α-GaN, complex of a nitrogen self-interstitial and manganese substituting for gallium, charge 0, spin 5/2, about C1 symmetry, nucleus: Ga with 4 N at 1.91 to 1.98 Å, 3.36 Å from the atom with the most spin | r2SCAN on HSE06 geometries (remark: a state with opposed spins is lower; not HSE06's ground state) | quadrupole coupling eQVzz/h of ⁶⁹Ga 38.8 MHz | net spin on the atom (in its Voronoi cell) 0.034 electrons
beta-Ga2O3, vanadium substituting for gallium, charge +1, spin 1/2, on the Ga site with 6 O at a mean 2.00 Å, about Cs symmetry, nucleus: Ga with 4 O at 1.83 to 1.88 Å, 3.47 Å from the atom with the most spin, mean of 2 alike | r2SCAN on HSE06 geometries | quadrupole coupling eQVzz/h of ⁶⁹Ga 17.3 MHz | net spin on the atom (in its Voronoi cell) 0.000 electrons